Simulation summary

Q: What does hybrid DFT (HSE06) give for Sn replacing In in monoclinic Mg3HfIn4 (C2/m, monoclinic) (1 in 16)?
A: The substitutional energy is 0.03 eV.

Task: estimate the SevenNet-l3i5 (machine-learned potential) result for C replacing N (site 8 of 8) in monoclinic ScIn3Ga4N8 (Pm, monoclinic) (1 in 16).
Answer: substitutional energy 2.34 eV

Task: estimate the DFT-PBEsol result for Cd replacing Pd (site 1 of 3) in tetragonal Mg2Pd8Zn (P4/mmm, tetragonal) (1 in 32).
Answer: substitutional energy -0.52 eV

Task: estimate the DFT (r2SCAN) result for Li replacing Al (site 1 of 2) in D022 tantalum trialuminide (I4/mmm, tetragonal) (1 in 27).
Answer: substitutional energy 0.80 eV

Task: estimate the DFT-PBEsol result for Al substituting for Mg (site 1 of 3) in CaMg5As4 (P-3m1) (1 in 35).
Answer: substitutional energy 1.69 eV

Task: estimate the hybrid DFT (HSE06) result for Ca replacing Sr in orthorhombic SrCuO2 (1 in 8) (remark: doubtful: the cells may differ in a second way, such as a distortion that only some of them made, so their differences needn't come from the stated change).
Answer: substitutional energy -0.11 eV

Task: estimate the DFT-PBEsol result for Ag replacing Sn in monoclinic SnTi3O7 (P21/m, monoclinic) (1 in 4).
Answer: substitutional energy 2.26 eV

Q: What does hybrid DFT (HSE06) give for Cu replacing Hg in orthorhombic Ag2HgSiS4 (Pmn21, orthorhombic) (1 in 4) (remark: doubtful: it includes the strain energy of another functional's geometry)?
A: The substitutional energy is 0.77 eV.

Task: estimate the DFT-PBEsol result for Se replacing P (3-fold site) in hexagonal VNiP (P-62m, hexagonal) (1 in 9).
Answer: substitutional energy 1.94 eV

Q: What does PBEsol+D3(BJ) give for Si replacing Zn in perovskite zinc metagermanate (Pnma, orthorhombic) (1 in 8) (remark: doubtful: it includes the strain energy of another functional's geometry)?
A: The substitutional energy is 1.84 eV.

Q: What does r2SCAN+SOC give for Ge replacing Si in anticotunnite dimagnesium silicide (1 in 16) (remark: doubtful: it includes the strain energy of another functional's geometry)?
A: The substitutional energy is -0.43 eV.

Q: What does r2SCAN+rVV10+SOC give for In replacing Mg (next to 8 Pt and 4 Zn) in monoclinic Mg3Pt4Zn (C2/m, monoclinic) (1 in 12) (remark: doubtful: it includes the strain energy of another functional's geometry)?
A: The substitutional energy is 0.72 eV.

Task: estimate the AM05 result for S replacing P (site 3 of 3) in monoclinic Ga7AlP3As5 (Cm, monoclinic) (1 in 6) (remark: doubtful: it includes the strain energy of another functional's geometry).
Answer: substitutional energy 0.39 eV

Q: What does PET-OMAD-S (machine-learned potential) give for Ga replacing Al in trigonal InAl2 (P-3m1, trigonal) (1 in 18)?
A: The substitutional energy is -0.08 eV.

Q: What does PBEsol+D3(BJ) give for In replacing Sn (next to 5 S and 1 Te) in monoclinic Sn4S6SeTe (Cm, monoclinic) (1 in 8) (remark: doubtful: it includes the strain energy of another functional's geometry)?
A: The substitutional energy is 0.43 eV.

Task: estimate the PET-OMAD-S (machine-learned potential) result for Si substituting for N (next to 1 Al, 4 Sc and 1 Y) in YSc2AlN4 (Cmmm) (1 in 16).
Answer: substitutional energy 6.70 eV

Task: estimate the PET-OMAD-S (machine-learned potential) result for Cu replacing Pd (site 2 of 4) in tetragonal PtPd9Au2 (P4/mmm, tetragonal) (1 in 18).
Answer: substitutional energy -0.16 eV

Task: estimate the PET-MAD-S 1.6 (machine-learned potential) result for Pb substituting for Sb in Ca6NiSb2 (P-62m) (1 in 12).
Answer: substitutional energy 1.20 eV

Q: What does hybrid DFT (HSE06) give for Sn replacing As in tetragonal BeZnGe2As4 (I-42m, tetragonal) (1 in 16) (remark: doubtful: it includes the strain energy of another functional's geometry)?
A: The substitutional energy is 1.58 eV.

Task: estimate the r2SCAN+SOC result for Zn replacing Al (site 1 of 3) in orthorhombic Y2Au3Al4Sn (C222, orthorhombic) (1 in 12) (remark: doubtful: it includes the strain energy of another functional's geometry).
Answer: substitutional energy 0.68 eV

Q: What does r2SCAN+D3(BJ) give for P substituting for S (site 1 of 7) in Mo2V2S7Se (P1) (1 in 14)?
A: The substitutional energy is 1.83 eV.

Task: estimate the hybrid DFT (HSE06) result for Nb replacing W in a sheet of WMoTe4 (1 in 6) (remark: doubtful: it includes the strain energy of another functional's geometry).
Answer: substitutional energy -1.16 eV

Q: What does r2SCAN+rVV10 give for Hf replacing Ti in monoclinic Ti2VO5 (C2/c, monoclinic) (1 in 8) (remark: doubtful: it includes the strain energy of another functional's geometry)?
A: The substitutional energy is -0.75 eV.

Q: What does r2SCAN-L give for Se replacing Ge (site 1 of 2) in orthorhombic GeS2 (germanium disulphide) (Fdd2, orthorhombic) (1 in 12) (remark: doubtful: it includes the strain energy of another functional's geometry)?
A: The substitutional energy is 2.75 eV.